At the rev-vdW-DF2 level, CH3NCH2(ads) on CoSi2(111) with Si termination shows a shortest C–Si bond length between adsorbate and surface of 1.97 Å, a shortest N–Si bond length between adsorbate and surface of 1.85 Å, a shortest N–Co bond length between adsorbate and surface of 2.04 Å, a C–H bond length in the adsorbate of 1.10 Å and a longest C-N bond length in the adsorbate of 1.49 Å.

According to PBE0-D3(BJ)/SMD//B3LYP-D4, the aqueous cleavage of the Si-O bond of Si(CH3)3-OSi(OH)3 (a cluster model of a silylated oxide or low-k film) by water (helped by H3PO4) (3 further explicit waters, etchant at 1 mol/L, direct path with no adduct) (remark: this method missed its lab check) has a Gibbs free energy of the reactant complex relative to the separated reactants at 25 °C of 21.7 kJ mol⁻¹, a relative free energy of the TS (Si-O formation, Si-O cleavage and 2 H transfers, separated reactants = 0, 25 °C) of 99.3 kJ mol⁻¹ and a Gibbs energy ΔG of the post-reactive complex relative to the reactants at infinite separation (25 °C) of 13.7 kJ mol⁻¹.

At the PBEsol level, K4Au7Ge2 (No. 166) (r2SCAN structure) shows a ballistic conductance per unit area across the (0001) plane of 0.230 ×10¹⁵ S/m², a ballistic conductance per unit area across the (10-10) plane of 0.164 ×10¹⁵ S/m², a ballistic conductance per unit area across the (11-20) plane of 0.162 ×10¹⁵ S/m² and a ballistic conductance per unit area across the (10-11) plane of 0.168 ×10¹⁵ S/m².

At the rev-vdW-DF2 level, inward hopping of O at the Cu (110) facet (1.8 O atoms/nm², from its most stable site up to 2.15 Å deep to that 2.15 to 4.3 Å deep) shows an overall ΔE‡ (no ZPE correction) of 0.67 eV, a shift in activation energy due to zero-point vibrations of -0.01 eV and a prefactor of the rate constant at 300 °C of 5e+12 s⁻¹.

According to ωB97M-V without VV10//ωB97X-D3(BJ), gaseous Hf(OMe)3(SMe) (name: (methanethiolato)trimethoxohafnium) has a net dipole moment of 2.64 D.

At the ωB97M-V//r²SCAN+rVV10 level, the reaction N-H* + Hf(NEtMe)4 → N-Hf(NEtMe)3* + HNEtMe (Hf(NEtMe)4 = tetrakis(ethylmethylamido)hafnium) at a full inhibitor layer of acetic acid (bound by AcOH + NH2* → C2H3O2* + NH3; 4.3 per nm²) on amorphous Si3N4 with surface densities of 4.3 NH2 and 4.3 NH per nm² (1.16 nm² cell) (remark: not checked against measurements; crowded by its periodic images; its edge-sharing tetrahedra may be unusually reactive; one patch of a glass that a learned potential made; the slab has a lower form) shows an activation energy Ea referenced to the adsorbed state of 1.79 eV.

According to r2SCAN, a Ga atom (neighbours O at 1.81, 1.84, 1.90 and 1.95 Å; nearest metal Zn at 2.79 Å; 4.5 Å from the defect) at an O vacancy holding one H (charge 0; as H on metal; the missing O was bonded to 1 Ga and 3 Zn; nearest metals Ga at 1.8 Å, Zn at 2.1 Å, Zn at 2.2 Å, Zn at 3.0 Å and Ga at 3.3 Å) in a-Ga-Zn-O (cation ratio Ga:Zn = 1:2) (remark: not checked against measurements; a learned potential made the glass; this method's Ga and In couplings were 30 to 70% too small in two measured radicals; the isotropic part lacks core polarization; this form is never the stable one in HSE06) has a ⁶⁹Ga Fermi-contact hyperfine constant of 48.1 MHz, a ⁶⁹Ga principal hyperfine coupling (smallest in magnitude) of 46.4 MHz, a principal value of A(⁶⁹Ga) with the second-largest magnitude of 46.7 MHz and a ⁶⁹Ga hyperfine tensor eigenvalue of greatest magnitude of 51.1 MHz.

According to LAK with a full core hole on r²SCAN geometries, an O atom (neighbours Ga at 1.85 Å (which has 5 O), In at 2.07 Å (5 O), In at 2.09 Å (6 O)) in a-In-Ga-O (cation ratio In:Ga = 1:1) (defect-free, quenched sample 2, 1 eV broadening, energy scale calibrated to ZnO's measured peak) (remark: such values missed their lab check; a learned potential made the glass) has an oxygen K-edge XAS onset (0.25 Mb cross-section threshold) of 531.44 eV, a spectral centroid Ec of the oxygen K-edge absorption in the range 528 to 548 eV of 538.93 eV, an energy of the 1st of 4 peaks in the oxygen K-edge X-ray absorption spectrum of 533.0 eV, a position of the 2nd of 4 oxygen K-edge absorption peaks of 538.3 eV, an energy of the 3rd of 4 absorption maxima at the oxygen K edge of 540.4 eV and a 4th peak energy in O K-XANES (of 4 peaks) of 544.1 eV.

According to rev-vdW-DF2//r²SCAN+rVV10, the etch step HF(g) → F (on 1 Pt) + H (on 1 Pt) (HF breaking its H-F bond) on bare Pt(111) (1.07 nm² cell) (remark: not checked against measurements; its electronic state is in doubt) has a pre-reaction adsorption energy, negative for a bound state of -0.15 eV and a reaction energy relative to the separated reactants of 0.38 eV.

According to r2SCAN, oxygen vacancy in 4:2:3 amorphous In-Ga-Zn oxide (In:Ga:Zn cation ratio) (168-atom sample no. 6) (remark: a learned potential made the glass; not checked against measurements; the RPA puts such levels lower in energy; corrected for the glass's own relaxation) has a depth of the thermodynamic transition level ε(+2/0) below the CBM, using the most stable site for each charge of -0.49 eV.

At the ωB97M-V with measured sublimation enthalpies and rev-vdW-DF2's formation energy of the solid level, the reaction Ir(EtCp)(cod)(g) + 3/2 Al(CH3)2Cl(g) → IrAl(s) + 1/2 AlCl3(g) + cyclo[C(CCH2)CHCHCHCH](g) + 4 C2H4(g) + 1/4 C2H2(g) + 5/2 CH3(g) (cod: 1,5-cyclooctadiene) (remark: this method missed its lab check) shows a ΔH_rxn(298 K) of 7.92 eV.

According to PBEsol on r²SCAN+rVV10 geometries, aluminum- and antimony-doped TiO2 anatase (1 Al and 1 Sb in place of titanium in 16 formula units) (lowest arrangement found, stress-free, space group Pmm2, the ideal anatase cell's axes a ≤ b) (remark: this method missed its lab check) has an a-axis high-frequency permittivity ε∞ of 6.38, a high-frequency dielectric constant along b of 6.34 and a c-axis electronic dielectric constant of 5.89.

At the r²SCAN+rVV10 on rescaled rev-vdW-DF2 geometries level, the δ-Ni2Si(100) slab in which one Si atom 3.5 Å below the Ni-terminated surface is replaced by Ga (axes b < a < c) (remark: the same calculation in rev-vdW-DF2 missed its lab check on pure metals; the clean slab may be magnetic) shows an E_form(Ga_Si) with respect to GaH3(g) − 3/2 H2(g) and solid Si of -0.93 eV.

According to scalar-relativistic LDA, the Ar + Ru system (two neutral atoms in free space) (lowest electronic state found, classical scattering by the repulsive part of the potential, by centre-of-mass energy) (remark: not checked against measurements) has a σm at 100 eV of 3.81 Å², a σm at 300 eV of 2.37 Å², a σm at 1000 eV of 1.27 Å² and a σm at 3000 eV of 0.618 Å².

According to PBE0-D3(BJ), the gas-phase reaction La(acac)3 → La(acac)2 + acac (acac: acetylacetonato) has a La-L bond length in the reactant (L = leaving ligand, bound through O) of 2.400 Å, a total Wiberg-Mayer bond order to the dissociating ligand of 0.92, a Q_Bader(L), L = leaving ligand, reactant geometry of -0.78 e and a non-ZPE-corrected dissociation energy to fragments in their unrelaxed geometries of 592 kJ mol⁻¹.

At the rev-vdW-DF2 level, NH adsorbed on TiN(111), with a full layer of NH in the places of the next N (coverage 1.08 per nm², intact) (remark: not checked against measurements; an idealized termination; a bond of the surface opens) shows an electronic adsorption energy ΔE_ads, exothermic negative of -2.82 eV.